{"compound": "hexagonal lanthanum sesquioxide", "system": "Sr–vacancy defect pair (Sr_La–V_O), charge 0, spin 1/2, on the O site with 6 La at a mean 2.73 Å, about Cs symmetry, nucleus: La with 7 O at 2.35 to 2.73 Å, 5.52 Å from the atom with the most spin", "method": "DD-PBE0 on HSE06 geometries", "remark": "the isotropic part lacks core polarization", "¹³⁹La isotropic hyperfine coupling constant [MHz]": 10.1, "¹³⁹La dipolar hyperfine term A_dip (A∥ = A_iso + 2A_dip) [MHz]": 0.16}